Simulation summary

amorphous In-Ga oxide (In:Ga = 3:1), O atom (bonded to 4 In; 3.78 Å from the defect) at an O vacancy (charge +2; the missing O was bonded to 2 In and 1 Ga; nearest metals In at 2.1 Å, Ga at 2.4 Å, In at 2.8 Å, In at 3.1 Å and In at 3.5 Å) / r²SCAN (remark: not checked against measurements; a learned potential made the glass; includes a lasting rearrangement of the glass; without the cell's charged background, about 0.2 eV higher per unit of positive charge; with the core hole its sign may differ) / ΔE_B(O 1s, initial state) with respect to the pristine-film O average: 0.04 eV / initial-state O 1s core-level shift (CLS) from the same atom's binding energy in the pristine structure: -0.48 eV
low-cristobalite SiO2 (101) facet terminated by single silanols at 4.9/nm², adsorbed product of the step OH* + CF3COOH → O2CCF3* + H2O, at a coverage of 0.61/nm² / r²SCAN on r²SCAN+rVV10 geometries (remark: the product may have lower forms) / vacuum level with the adsorbate relative to that of the adsorbate-free surface: 0.06 eV
hydroxylated monoclinic ZrO2(-111) with 4.5 bridging OH nm⁻², reaction O-H* + MoOF4 → O-MoOF3* + HF, 1.33 nm² surface unit cell / optB88-vdW//r²SCAN+rVV10 (remark: not checked against measurements) / reaction energy to the adsorbed products, relative to the separated reactants: -2.86 eV
low-density amorphous InGaZnO4 (5.24 g/cm³), O atom (bonded to 1 In, 1 Ga and 1 Zn at 1.87 to 2.04 Å), quenched sample no. 8, free of defects / r²SCAN (remark: such values missed their lab check; a learned potential made the glass) / NQCC C_Q for ¹⁷O: 5.07 MHz / EFG asymmetry parameter η: 0.65
an adlayer of atomic H on Pt(111), 1.29 nm² cell / harmonic free energies on RPBE//rev-vdW-DF2 (remark: rough, and ignores reactions) / θ_eq at 200 °C and 10 Pa H2: 0.0 per nm² / θ_eq at 300 °C and 10 Pa H2: 0.0 per nm² / θ_eq at 400 °C and 10 Pa H2: 0.0 per nm²
the reaction RhCl2* → RhCl* + Cl* on Rh(111) precovered with 15.9 Si per nm², 1.01 nm² cell / optB88-vdW//rev-vdW-DF2 (remark: the same calculation in rev-vdW-DF2 missed its lab check on clean surfaces' barriers) / E_TS − E(separately adsorbed products): 0.33 eV / transition-state energy relative to that on the clean surface, both referenced to the gas phase: -0.61 eV
transition state of the gas-phase ligand exchange Pt(CH3)2(cod) + AlH3 → PtH(CH3)(cod) + AlH2(CH3), singlet path, step 1 of 2; cod: 1,5-cyclooctadiene / ωB97X-D3(BJ) / Pt–C separation for the bond that undergoes scission in the reaction: 2.13 angstrom / MBO of the Pt–C bond that breaks in the reaction: 0.76 / Al–H separation for the bond that undergoes scission in the reaction: 1.63 angstrom / MBO of the Al–H bond that breaks in the reaction: 0.76 / Pt-H internuclear distance for the bond formed in going from reactants to products: 2.33 angstrom / platinum-hydrogen bond order from Mayer analysis for the bond that the reaction forms: 0.14
AlN(10-10) surface terminated by one NH2 per top-layer Al and one H per top-layer N, reaction N-AlMe2* + NH3 → N-AlMe(NH2)* + CH4 (co-reactant's ligand exchange; following N-H* + AlMe3 → N-AlMe2* + CH4; the grafted Al is bonded to one N and one NH2 of the surface), surface cell area 0.93 nm² / transition-state theory on rev-vdW-DF2//r²SCAN+rVV10 (remark: r2SCAN+rVV10 missed its lab check on barriers; a higher saddle may lie on the way) / base-10 logarithm of the rate constant (s⁻¹) at 300 °C, with the adsorbed state as the initial state: 0.3 / base-10 logarithm of the rate constant (s⁻¹) at 400 °C, with the adsorbed state as the initial state: 2.2
gaseous RuS2, name: ruthenium disulfide / binary-encounter-Bethe (BEB) theory on Hartree-Fock orbitals with an ωB97M-V threshold (remark: not checked against measurements; its ionization threshold is unsure; Hartree-Fock's electronic state may differ from DFT's; a ground state's spin is unsure) / total ionisation cross section σ_ion for 70 eV electrons: 11.6 Å² / total ionisation cross section σ_ion for 100 eV electrons: 11.1 Å² / total ionisation cross section σ_ion for 200 eV electrons: 8.62 Å² / total ionisation cross section σ_ion for 500 eV electrons: 5.00 Å² / total ionisation cross section σ_ion for 1000 eV electrons: 3.02 Å²
a Si vacancy near the interface of SiO2 on Si0.75Ge0.25(001) strained to Si, 2.0 Å into the Si0.75Ge0.25 from interface 2, at a site bonded to 4 Si, Fermi level at the VBM of Si0.75Ge0.25, against Si / HISS (remark: one site in one model; a nearby site is lower; a lower state of another sort isn't counted; includes a wider rearrangement of the stack; the carrier is trapped on other atoms nearby; not converged with the cell's size; not checked against measurements) / formation energy of the defect with charge q = +1: 3.79 eV
the gas-phase dissociative electron attachment e⁻ + Ir(OH)2 → Ir(OH)⁻ + OH / r²SCAN-D4//ωB97X-D3(BJ) (remark: not checked against measurements; a ground state's spin is unsure) / thermodynamic threshold (T = 0 K): 2.81 eV
N vacancy near the heterointerface of Al0.25Ga0.75N grown pseudomorphically on GaN(0001), 4.2 Å inside GaN from its Ga-polar (0001) interface with Al0.25Ga0.75N (interface 1), bonded to 4 Ga / HSE06 (remark: one site in one model) / total spin magnetic moment (q = -1): 0.00 Bohr magnetons / minimum Ga–Ga distance across the vacancy (q = -1): 2.67 angstrom
CuCl* on Cu(111) / RPBE//rev-vdW-DF2 (remark: the same calculation in rev-vdW-DF2 missed its lab check) / E_ad (negative = bound): -1.68 eV / reaction energy of formation from solid copper, gaseous HCl and gaseous H2: -0.05 eV
gas-phase reaction cyclo[C(O)CH2CHCHCHCHCHCH] → cyclo[C(O)CH2CHCHCHCHCCH] + H / a collision-limit estimate on r²SCAN-D4//PBE0-D3(BJ) with Lindemann falloff (remark: not checked against measurements; a species has a lower, rearranged form) / lg(k_upper / s⁻¹) at 300 °C, 100 Pa of N2: -17.7
the bcc Mo(110) / 4 atomic planes of fcc Rh(111) / bcc Mo(110) junction, listed from the bottom up, matched at 5:6:5 surface cells, strained by up to 2.8%, each crystal's close-packed rows turned from the last one's by 19° then 19° / RPBE (remark: the same calculation in r2SCAN missed its lab check; an idealized interface) / W_ad (Rh/upper Mo): 4.07 J/m^2
Hf0.5Zr0.5O2 (polar orthorhombic Pca2₁) doped with La on 12.5% of the cation sublattice and charge-balanced by vacancies on 3.12% of O sites, (111) thin film under 0% epitaxial strain, equal biaxial, one Hf14Zr14La4O62 SQS supercell, single-domain, Cartesian 1 along the longest lattice vector of the polar cell, 3 along +P with fluorite as the zero of polarization / LDA (remark: not checked against measurements; the polar phase is strongly distorted; functionals disagree widely) / effective piezoelectric coefficient d33,f of a clamped film along the film normal: -1.42 pm/V